Simulation summary

Crystal, Symmetry, Case, Theory, Remark, Surface energy [J/m2], experiment
α-PbO2-type SnO2, Pbcn, "(001) surface, 7.9 Å film", LAK, doubtful: it includes the strain energy of another functional's geometry, 1.80, -
WMo, #65, "(010)-oriented surface, 6.7 Å film", GGA-PBE, -, 3.11, -
KTl2Bi, Fm-3m, "(110) surface, 11.5 Å film", PET-MAD-S 1.6 (machine-learned potential), -, 0.22, -
TaNbC2, R-3m, "(10-10) surface, 5.4 Å film", GGA-PBE, doubtful: it includes the strain energy of another functional's geometry, 3.35, -
α-V2O5, -, "(010)-oriented surface, 17.5 Å film", CHGNet 0.3.0 (machine-learned potential), -, 0.46, -
InGaZnO4, R3m, "(11-20) surface, 6.6 Å film", LDA, -, 1.28, -
WTiC2, #166, "(11-20)-oriented surface, 4.6 Å film", r²SCAN, doubtful: it includes the strain energy of another functional's geometry, 3.34, -
InAl2SbAs2, Imm2, "(100) surface, 6.3 Å film", MACE-MPA-0+D3(BJ) (machine-learned potential), -, 0.70, -
TaNb2C3, #71, "(001)-oriented surface, 9.5 Å film", GGA-PBE, -, 2.92, -
Sr2CuO3, #71, "(010)-oriented surface, 6.0 Å film", GGA-PBE, -, 1.02, -
IrSbS, #31, "(100)-oriented surface, 9.6 Å film", SCAN, doubtful: it includes the strain energy of another functional's geometry, 1.64, -
TiC, #194, "(0001)-oriented surface, 17.2 Å film", PET-OMAD-S (machine-learned potential), -, 1.92, TiC (Fm-3m): mean surface energy = 1.19 J/m² (polycrystal)
NiAs-type IrSn, -, "(10-10)-oriented surface, 13.8 Å film", LDA, doubtful: it includes the strain energy of another functional's geometry, 1.44, -
ZrTi2N3, #12, "(100)-oriented surface, 13.0 Å film", r²SCAN, -, 1.24, -
RuNi, #166, "(10-10)-oriented surface, 3.8 Å film", SevenNet-l3i5 (machine-learned potential), -, 1.88, -
CsI3, Pnma, "(001) surface, 5.2 Å film", GGA-PBEsol, doubtful: it includes the strain energy of another functional's geometry, 0.10, -